First-principles data

compound; space group; case; functional; remark; defect formation energy [eV]
Cd2SeTe; Cm; neutral Cd interstitial, 32-atom cell, from the pure elements; mBEEF; doubtful: it includes the strain energy of another functional's geometry; 2.01
Al6 As6 Ga1 P1; R3m; neutral V_{As} (site 2 of 6), 42-atom cell, μ_i = μ_i(pure element); LDA; doubtful: it includes the strain energy of another functional's geometry; 4.11
YZr5N6; C2/m; neutral Zr vacancy (site 3 of 3), 36-atom cell, from the pure elements; HSE06; doubtful: it includes the strain energy of another functional's geometry; 3.11
Ta2NbW3; Cmmm; neutral W-on-Ta antisite (site 2 of 3), 36-atom cell, from the pure elements; r2SCAN+SOC; doubtful: it includes the strain energy of another functional's geometry; -0.08
Cd5 Mg1 Te6; P2; neutral Cd_{Te} (next to 4 Cd), 24-atom cell, μ_i = μ_i(pure element); HSE06; doubtful: it includes the strain energy of another functional's geometry; 3.36
MnPdNi4; F-43m; neutral Pd vacancy, 24-atom cell, from the pure elements; MACE-MPA-0 (machine-learned potential); -; 2.05
Fe2 Hf3 Si4; C2/m; neutral Fe_{Si} (next to 1 Fe and 2 Si), 36-atom cell, μ_i = μ_i(pure element); PBEsol; -; 0.97
In1 Se3 Y1; R-3; neutral V_{In}, 30-atom cell, μ_i = μ_i(pure element); MACE-MPA-0 (machine-learned potential); -; 3.40
Ge11 Sn1; C222; neutral V_{Ge} (site 1 of 5), in the tin-rich limit, using a cell of 24 atoms; HSE06; doubtful: it includes the strain energy of another functional's geometry; 2.90
Al2 In3 N8 Sc3; P3m1; neutral In_{Al} (site 2 of 2), 32-atom cell, μ_i = μ_i(pure element); r2SCAN; -; 3.19
ZrS2 (zirconium(IV) sulfide); C2/m; neutral V_{Zr} (site 1 of 2), in the sulfur-rich limit, using a cell of 36 atoms; PBEsol; -; 2.97
Ga3PSb2; R3; neutral O interstitial, 24-atom cell, from the pure elements; HSE06; doubtful: it includes the strain energy of another functional's geometry; -1.88
Cl5 Fr2 Mo1 O1; I4mm; neutral Mo_{i}, 36-atom cell, μ_i = μ_i(pure element); SOGGA; doubtful: it includes the strain energy of another functional's geometry; 3.67
Ag1 In2 Sr1; Cmcm; neutral In_{Sr}, 32-atom cell, μ_i = μ_i(pure element); LDA; doubtful: it includes the strain energy of another functional's geometry; 1.92
Ta3Pd2; I4/mmm; neutral Ta vacancy (next to 2 Pd and 12 Ta), 25-atom cell, Pd-rich; PBEsol; -; 2.78
Ni5GeAs; P4/mmm; neutral Ni vacancy (10-fold site), 28-atom cell, from the pure elements; r2SCAN; -; 0.67